| compound | case | method | remark | result |
|---|---|---|---|---|
| H loss from Si3H8* to give SiH3SiH2SiH2* and H* on the Si-terminated (10-12) facet of TaSi2 already carrying 15.7 F adatoms per nm² | 1.53 nm² cell | RPBE//rev-vdW-DF2 | the surface itself rearranges; the layer rearranges into a lower form than its reference; an adsorbed state may be short-lived; it may split as it lands; the layer has a lower arrangement that the search missed; counts from the reactant's rearranged layer; the search may have missed a lower arrangement of the layer; may include a further rebuilding of the surface; the reactant is unbound in this method, so this means little | forward activation barrier from the adsorbed reactant 1.12 eV |
| reaction Ni(dmap)2* → Ni(CH3N(CH3)CH2C(CH3)O)(dmap)* + H* on Ni/Si-terminated NiSi(111) precovered with 7.8 Ni per nm² | 1.54 nm² cell, dmap: 1-dimethylamino-2-propoxide | rev-vdW-DF2 | this method missed its lab check on clean surfaces' barriers; the barrier may be too high, as the path starts above the reactants' lowest state | forward activation barrier from the adsorbed reactant 1.22 eV; ETS relative to the gas-phase reactant -2.04 eV |
| CH3CH2CHC* dissociation to CH3CHCHC* + H* at the (100) surface of iridium | - | RPBE//rev-vdW-DF2 | - | forward activation barrier from the adsorbed reactant 0.69 eV |
| the reaction cyclo[CCCHCH2CHCCHCH]* → CCHCH2CHCCHCHC* on Pt(111) | - | optB88-vdW//rev-vdW-DF2 | the same calculation in rev-vdW-DF2 missed its lab check | forward activation barrier from the adsorbed reactant 0.99 eV |
| bond cleavage in SiBr3N(CH3)2* to yield N(CH3)2* and SiBr3* on the Si-terminated HfSi(210) slab (bulk cell with b < c < a) | - | r2SCAN+rVV10//rev-vdW-DF2 | the same calculation in rev-vdW-DF2 missed its lab check; the path may rise further; a lower path, on which other bonds change too, may exist; only an estimate, as no saddle converged | forward activation barrier from the adsorbed reactant 0.47 eV; ETS relative to the gas-phase reactant -0.68 eV |
| Cl elimination from adsorbed Si2Cl6 to adsorbed SiCl2SiCl3 on Si-terminated PtSi(011) (lattice axes b < a < c) carrying 15.8 preadsorbed Si/nm² | 1.58 nm² cell | r2SCAN+rVV10//rev-vdW-DF2 | the same calculation in rev-vdW-DF2 missed its lab check on clean surfaces' barriers; the search may have missed a lower arrangement of the layer; DFT didn't follow the whole path | forward activation barrier from the adsorbed reactant 0.56 eV; ETS relative to the gas-phase reactant -0.05 eV |
| Rh(CHD)* → Rh(cyclo-CH2CHCHCHCHCH)* + H* step on Rh(100) | chd: 1,3-cyclohexadiene | RPBE//rev-vdW-DF2 | - | forward activation barrier from the adsorbed reactant 0.74 eV |
| dissociation of adsorbed Al(iPr-amd)(C2H5)2 into adsorbed Al(C2H5)2 and adsorbed iPr-amd on Al-terminated NiAl(100) | iPr-amd: N,N'-diisopropylacetamidinate | r2SCAN+rVV10//rev-vdW-DF2 | the same calculation in rev-vdW-DF2 missed its lab check; a bond is so stretched that an adsorbate may be little more than its pieces | forward activation barrier from the adsorbed reactant 0.55 eV |
| Mo(C6H6)2* → Mo(C6H6)* + C6H6* on tetragonal MoSi2(112) (Si-terminated) with 3.6 N(CH3)2/nm² preadsorbed | 1.65 nm² cell | RPBE//rev-vdW-DF2 | the barrier may be too high, as the path starts above the reactants' lowest state; only an estimate, as no saddle converged; the reactant is unbound in this method, so this means little | forward activation barrier from the adsorbed reactant 3.90 eV |
| SiH4* → SiH3* + H* on Si-terminated IrSi(011) (b < a < c) with 8.9 Cl nm⁻² preadsorbed | 1.57 nm² cell | rev-vdW-DF2 | this method missed its lab check on clean surfaces' barriers | forward activation barrier from the adsorbed reactant 0.37 eV; Ea,rev (from separately adsorbed products) 1.95 eV |
| Si2H6* → SiH3SiH2* + H* (MnP-type RhSi(011), b < a < c, Si-terminated, precovered with 12.6 Si nm⁻²) | 1.58 nm² cell | rev-vdW-DF2 | this method missed its lab check on clean surfaces' barriers; the search may have missed a lower arrangement of the layer | forward activation barrier from the adsorbed reactant 0.34 eV; Ea,rev (from separately adsorbed products) 1.11 eV; ETS relative to the gas-phase reactant -0.10 eV |
| the reaction Al(CH3CH(CH2)CH3)3* → Al(CH3CH(CH2)CH3)2* + CH3CH(CH2)CH3* on Al-terminated RuAl(100) precovered with 1.9 Me-amd per nm² | 1.61 nm² cell, Me-amd: N,N'-dimethylacetamidinate | optB88-vdW//rev-vdW-DF2 | the same calculation in rev-vdW-DF2 missed its lab check on clean surfaces' barriers; the barrier may be far too high, as the path may not begin at the reactant's lowest pose; the saddle has no imaginary mode on a rigid slab | forward activation barrier from the adsorbed reactant 0.55 eV |
| reaction N2H4* → NH2NH* + H* on Ru(0001) precovered with 1.3 DMPD per nm² | 1.59 nm² cell, dmpd: 2,4-dimethylpentadienyl | r2SCAN+rVV10//rev-vdW-DF2 | the same calculation in rev-vdW-DF2 missed its lab check on clean surfaces' barriers | forward activation barrier from the adsorbed reactant 0.86 eV; Ea,rev (from separately adsorbed products) 1.66 eV |
| reaction Mo(N(CH3)2)3(NH3)* → Mo(HN(CH3)2)(N(CH3)2)2(NH2)* on Mo/N-terminated β-Mo2N(001) | - | RPBE//rev-vdW-DF2 | only an estimate, as no saddle converged; further bonds break past the saddle | forward activation barrier from the adsorbed reactant 1.15 eV |
| scission of Zr(CH3O)(CH3)* into Zr(CH3)* and CH3O* on Al-terminated ZrAl3 (110) in the D0₂₃ (ZrAl3-type) structure | - | RPBE//rev-vdW-DF2 | - | forward activation barrier from the adsorbed reactant 1.30 eV |
| dissociation of adsorbed HI into adsorbed H and I on the Si-terminated (112) surface of tetragonal WSi2 at an initial chlorine coverage of 4.8 atoms/nm² | 1.24 nm² cell | r2SCAN+rVV10//rev-vdW-DF2 | the same calculation in rev-vdW-DF2 missed its lab check on clean surfaces' barriers | forward activation barrier from the adsorbed reactant 0.38 eV; TS energy shift, covered minus clean surface, gas-referenced 0.58 eV |
| Al(CH2CHCH2)(C2H5)2(a) → Al(CH2CHCH2)(C2H5)(a) + C2H5(a) at the Al-terminated Ni2Al3(10-11) surface | - | rev-vdW-DF2 | this method missed its lab check; the barrier may be too low, as DFT didn't follow the whole path | forward activation barrier from the adsorbed reactant 0.26 eV; ETS relative to the gas-phase reactant -2.07 eV |
| *CH3CH → *CH3C + *H on the Hf/N-terminated HfN(100) facet | - | r2SCAN+rVV10//rev-vdW-DF2 | the same calculation in rev-vdW-DF2 missed its lab check | forward activation barrier from the adsorbed reactant 1.51 eV |
| reaction Al(CH3CH(CH2)CH3)Cl2* → AlCl2* + CH3CH(CH2)CH3* on Al/Cu-terminated η2-CuAl(001) (axes b < c < a) | - | rev-vdW-DF2 | this method missed its lab check | forward activation barrier from the adsorbed reactant 0.59 eV; ETS relative to the gas-phase reactant -1.64 eV |
| reaction SiH2Cl2* → SiH2Cl* + Cl* on Si-terminated CoSi2(111) precovered with 2.7 Me-amd per nm² | 1.49 nm² cell, Me-amd: N,N'-dimethylacetamidinate | r2SCAN+rVV10//rev-vdW-DF2 | the same calculation in rev-vdW-DF2 missed its lab check on clean surfaces' barriers; the layer has a lower arrangement that the search missed; the barrier may be too low, as DFT didn't follow the whole path | forward activation barrier from the adsorbed reactant 0.21 eV |
| the reaction AlI3* → AlI2* + I* on Al/Ir-terminated IrAl(110) precovered with 4.9 I per nm² | 1.02 nm² cell | RPBE//rev-vdW-DF2 | the reactant is unbound in this method, so this means little | forward activation barrier from the adsorbed reactant 0.54 eV |
| reaction MoCp(CO)2(NO)* → MoCp(CO)2* + NO* on Mo(111) | - | RPBE//rev-vdW-DF2 | an adsorbate's ring lies on the surface, and has nearly left its metal; it probably has a faster way to split; the top lies below the separated reactants or products | forward activation barrier from the adsorbed reactant -0.05 eV |
| the reaction Al(CH3CH(CH2)CH3)3* → Al(CH3CH(CH2)CH3)2* + CH3CH(CH2)CH3* on Al/Sc-terminated Al3Sc(111) precovered with 2.0 Me-amd per nm² | 2.03 nm² cell, Me-amd: N,N'-dimethylacetamidinate | RPBE//rev-vdW-DF2 | the layer rearranges into a higher form than its reference, and a lower one may exist; the reactant is unbound in this method, so this means little | forward activation barrier from the adsorbed reactant 0.90 eV |
| reaction Cu(Me-amd)* → Cu(CH3NC(CH3)NCH2)* + H* on Al-terminated θ-CuAl2(001) precovered with 16.4 H per nm² | 1.46 nm² cell, Me-amd: N,N'-dimethylacetamidinate | r2SCAN+rVV10//rev-vdW-DF2 | the same calculation in rev-vdW-DF2 missed its lab check on clean surfaces' barriers; the surface itself rearranges; the layer rearranges into a higher form than its reference, and a lower one may exist; an adsorbed state may be short-lived; it may split as it lands; the barrier may be too high, as the path starts above the reactants' lowest state; the search may have missed a lower arrangement of the layer; may include a further rebuilding of the surface | forward activation barrier from the adsorbed reactant 1.50 eV |